DFT results

compound & case & functional & result \\
\hline
second intermediate in the aqueous cleavage of the Sn-O bond of Sn(OH)3-OZn(OH)(H2O)2 (a cluster model of an oxide of In, Ga, Zn or Sn, such as IGZO or ITO) by H2O2 (keeping its O-O bond) & 3 further explicit waters, etchant at 1 mol/L, a path on which the metal first binds the new group; at this point: with the bond whole and a new group other than water on the metal & B3LYP-D4/C-PCM & internuclear distance of the scissile Sn–O bond to the leaving group 2.140 Å \\
homogeneous gas-phase protolytic reaction between SnCl$_{2}$ and H$_{2}$O$_{2}$ producing Sn(OOH)Cl and HCl & - & ωB97X-D3(BJ) & length of the newly formed Sn–O bond in the first product 2.06 Å; Sn-O Mayer BO (bond formed, product 1) 1.04; q_Sn (Hirshfeld, product 1) 0.49 e; newly formed H–Cl bond distance in product 2 1.28 Å; second-product Mayer bond order for the newly created H–Cl bond 0.99 \\
second activated complex formed when an aqueous HF$_{2}$⁻ ion cleaves the tin–oxygen bond of the SnO$_{2}$ model compound Sn(OH)$_{3}$-OSn(OH)$_{3}$ & 2 further explicit waters, etchant at 1 mol/L, a path on which the metal first binds the new group; at this point: Sn-F forms & B3LYP-D4/C-PCM & internuclear distance of the scissile Sn–O bond to the leaving group 2.134 Å; imaginary frequency magnitude 86 cm⁻¹; tin–fluorine separation along the forming bond 3.002 Å; angle between the forming bond and the leaving-group bond 74 deg \\